[PET-OMat-S (machine-learned potential)] tetragonal Ti4NiAu (#123) (remark: without LO-TO splitting): highest optical phonon frequency at Γ = 308 1/cm
[PET-MAD-S 1.6 (machine-learned potential)] rhombohedral Ta2W4Mo (#166), uniaxial strain ∥ [0001]: -0.8% (remark: without LO-TO splitting): highest optical phonon frequency at Γ = 212 1/cm
[HSE06 hybrid DFT] CuNiSn4 (P4/mmm) (remark: without LO-TO splitting): highest optical phonon frequency at Γ = 169 1/cm
[SevenNet-l3i5 (machine-learned potential)] hexagonal CaZnGe (#186), at 0.5 gigapascals (remark: doubtful: it relaxed to a cell whose proportions differ from the given one's by over 8%; without LO-TO splitting): highest optical phonon frequency at Γ = 229 1/cm
[MACE-MPA-0 (machine-learned potential)] cubic BaSrScAsO6 (#216) (remark: without LO-TO splitting): highest optical phonon frequency at Γ = 694 1/cm
[SevenNet-l3i5 (machine-learned potential)] tetragonal Ba2CuO2F2 (#139) (remark: doubtful: the differences between the cells may be largely numerical noise or rounding; without LO-TO splitting): highest optical phonon frequency at Γ = 469 1/cm
[HSE03] Sr3InO (Pm-3m), +1% biaxial strain in the (001) plane (remark: without LO-TO splitting): highest optical phonon frequency at Γ = 237 1/cm
[rVV10] TiMoS3Se (P3m1) (remark: without LO-TO splitting): highest optical phonon frequency at Γ = 397 1/cm
[PET-OMat-S (machine-learned potential)] tetragonal BaAuGa3 (#107) (remark: without LO-TO splitting): highest optical phonon frequency at Γ = 153 1/cm
[DFT (PBEsol)] monoclinic Nb2O5 (#12), uniaxial strain ∥ [100]: +0.8% (remark: without LO-TO splitting): highest optical phonon frequency at Γ = 949 1/cm [experiment: unstrained Nb2O5 (N, C2/m): highest zone-centre phonon 995 cm⁻¹ (298 K)]
[PET-OMat-S (machine-learned potential)] tetragonal CoNi3Ga4Ge4 (#121), uniaxial strain ∥ [110]: -2.4% (remark: without LO-TO splitting): highest optical phonon frequency at Γ = 259 1/cm
[r2SCAN meta-GGA] rhombohedral Mg2Cd2HgTe5 (#160), -3.6% biaxial strain in (0001), no Poisson relaxation (remark: without LO-TO splitting): highest optical phonon frequency at Γ = 299 1/cm